{"compound": "TiGeSi", "space_group": "Fdd2", "method": "GAM", "formation enthalpy [eV atom⁻¹]": -0.8}